{"compound": "hexagonal Zn₃LaN₃", "space_group": "P6₃/mmc", "system": "neutral N monovacancy (3-fold site), 42-atom cell", "method": "PBEsol", "remark": "doubtful: the cell isn't fully relaxed", "calculated widest gap near the Fermi level [eV]": 0.577, "calculated gap between filled and empty levels [eV]": 0.000}
{"compound": "tetragonal AgSc₃Mg₂", "space_group": "P4/mmm", "method": "rSCAN", "calculated band gap [eV]": 0.00}
{"compound": "ScMn6Sn6", "space_group": "P6/mmm", "system": "Sb substituting for Sn (site 3 of 3), 1 in 18", "method": "r²SCAN", "density of states within about 0.4 eV of the Fermi level [states/eV per atom]": 0.685, "spin polarisation near the Fermi level [%]": -42.42, "largest spin moment on one atom [μB]": 3.677}
{"compound": "ordered SnS₁.₅Te₀.₅", "system": "atomically thin sheet", "method": "HSE06", "calculated widest gap near the Fermi level [eV]": 1.311, "calculated gap between filled and empty levels [eV]": 1.311}
{"compound": "monoclinic Ga₅InSe₂S₄", "space_group": "Cm", "system": "substitutional Te on the Se site (site 2 of 2), 1 in 6", "method": "TASK", "calculated widest gap near the Fermi level [eV]": 2.323, "calculated gap between filled and empty levels [eV]": 2.323}
{"compound": "triclinic Mo₄TaSe₁₀", "space_group": "P1", "system": "atomically thin sheet, 2 layers", "method": "r²SCAN", "density of states within about 0.2 eV of the Fermi level [states/eV per atom]": 0.332}
{"compound": "LiBa2Sr2B3N6", "space_group": "Fmmm", "method": "PBEsol", "mean electron mass [electron masses]": 0.39}
{"compound": "MgMnVP2O8F2", "space_group": "P-1", "system": "neutral V interstitial, 30-atom cell", "method": "r²SCAN", "calculated widest gap near the Fermi level [eV]": 0.857, "calculated gap between filled and empty levels [eV]": 0.216}
{"compound": "TaAg5Pt3", "space_group": "Imm2", "method": "TM", "energy of formation [eV per atom]": -0.07}
{"compound": "hexagonal PbAgSm", "space_group": "P6₃mc", "method": "PBEsol+SOC", "remark": "doubtful", "density of states within about 0.2 eV of the Fermi level [states/eV per atom]": 3.410}
{"compound": "orthorhombic ReW₃S₄Se₄", "space_group": "Pmm2", "system": "neutral Se-on-W antisite defect (site 1 of 3), 24-atom cell, from the pure elements", "method": "TM", "remark": "doubtful: it includes the strain energy of another functional's geometry", "defect formation energy [eV]": 4.93}
{"compound": "CoPt2", "space_group": "I4/mmm", "system": "(100) surface, 6.7 Å film", "method": "r²SCAN", "density of states within about 0.2 eV of the Fermi level [states/eV per atom]": 0.703, "spin polarisation near the Fermi level [%]": -38.87, "largest spin moment on one atom [μB]": 2.310}
{"compound": "TiWO5", "space_group": "Cm", "system": "(010) surface, 9.4 Å film", "method": "HSE06", "ionization potential [eV]": 7.59}
{"compound": "orthorhombic ordered Sn₀.₅Si₀.₅O₂", "space_group": "Cmmm", "system": "(010) slab, 12.9 Å film", "method": "r²SCAN+rVV10", "ionization potential [eV]": 7.58}
{"compound": "Rb2CaZn2Se4", "space_group": "C2/m", "method": "HSE06", "mean electron mass [electron masses]": 0.23}
{"compound": "Ti10Ge3Si3", "space_group": "P-62m", "system": "Ga substituting for Si, 1 in 6", "method": "HISS", "density of states within about 0.4 eV of the Fermi level [states/eV per atom]": 0.387}
{"compound": "tetragonal TiNa₂GeO₅", "space_group": "P4/nmm", "system": "neutral interstitial H, 36-atom cell, from the pure elements", "method": "PBEsol", "defect formation energy [eV]": 1.79}
{"compound": "ScTiIr", "space_group": "P-62m", "method": "r²SCAN", "volume [Å³ per atom]": 18.1}
{"compound": "orthorhombic molybdenum hemicarbide", "space_group": "Pnnm", "system": "(010) slab, 13.0 Å film", "method": "r²SCAN+SOC", "remark": "doubtful: it includes the strain energy of another functional's geometry", "surface energy [J/m²]": 3.11}
{"compound": "Ge4Zn2O4BrCl3", "space_group": "P1", "method": "r²SCAN+rVV10", "energy of formation [eV per atom]": -1.26}
{"compound": "trigonal ordered GaTe₀.₅Se₀.₅", "space_group": "P3m1", "system": "neutral Ga monovacancy (site 6 of 6), 36-atom cell, from the pure elements", "method": "PET-OMat-S+D3(BJ) (machine-learned potential)", "defect formation energy [eV]": 1.77}
{"compound": "monoclinic AlScY₂N₄", "space_group": "C2/m", "system": "(010) slab, 6.5 Å film", "method": "PBEsol", "remark": "doubtful: the cells may differ in a second way, such as a distortion that only some of them made, so their differences needn't come from the stated change", "mean distance to the nearest neighbour [Å]": 2.009, "distance between the film's outermost nuclei [Å]": 5.159}
{"compound": "rhombohedral RuV₃Te₆", "space_group": "R-3", "method": "r²SCAN", "remark": "not the ground state", "net moment [μB per atom]": 0.56}
{"compound": "rhombohedral SbScO₃", "space_group": "R3m", "method": "r²SCAN", "volume [Å³ per atom]": 14.9}